Computed values

| Formula | Space group | Functional | Computed band gap [eV] |
|---|---|---|---|
| PbWO₆Te | Cm | HSE06 | 3.39 |
| BiBa₃N | R3m | HSE06 | 0.95 |